MoTa4SSe9 in No. 160 / TASK / DOS near EF (about ±0.4 eV) 0.489 states/eV per atom
Hf3PtS8 (hafnium platinum sulfide) in No. 10, 2D form, layer count 2 / DFT (r2SCAN) / ionization energy 6.52 eV